{"compound": "tetragonal GaAgTi", "space_group": "P4/nmm, No. 129", "method": "r2SCAN+SOC", "density of electronic states g(E) within roughly 0.2 eV on either side of the Fermi level [states/eV per atom]": 0.654}
{"compound": "MgAg3", "space_group": "Pmmm", "method": "PBEsol", "Voigt-Reuss-Hill Poisson ratio ν_VRH": 0.356, "longitudinal acoustic velocity (polycrystalline average) [km/s]": 3.968, "aggregate shear-wave velocity V_S [km/s]": 1.876, "Debye temperature Θ_D from the average sound velocity [K]": 244.0}
{"compound": "tetragonal AgNiIr₁₀", "space_group": "I4/mmm, No. 139", "method": "PBEsol", "average volume per atom [A^3/atom]": 14.0}
{"compound": "tetragonal Ag₂MgSiS₄", "space_group": "I-42m, No. 121", "method": "HSE06", "average volume per atom [A^3/atom]": 21.8}
{"compound": "rhombohedral Ti₃S", "space_group": "R-3c, No. 167", "method": "SevenNet-0 (machine-learned potential)", "remark": "doubtful: it relaxed to a cell whose proportions differ from the given one's by over 8%", "average volume per atom [A^3/atom]": 16.7}
{"compound": "cubic IrNbTa₂", "space_group": "Fm-3m, No. 225", "method": "r2SCAN", "intrinsic resistivity at 300 K [μΩ·cm]": 14.4}
{"compound": "monoclinic Mg₃PBrI₂", "space_group": "Pm, No. 6", "method": "rMGGAC", "effective mass of electrons [m_0]": 0.33}
{"compound": "RbCdAs", "space_group": "P4/nmm", "method": "PBEsol", "G_VRH [GPa]": 15.43, "Young's modulus (Voigt–Reuss–Hill average) [GPa]": 38.57, "elastic constant C11 [GPa]": 62.94, "elastic constant C12 [GPa]": 11.79, "elastic constant C13 [GPa]": 14.32, "elastic constant C33 [GPa]": 33.29}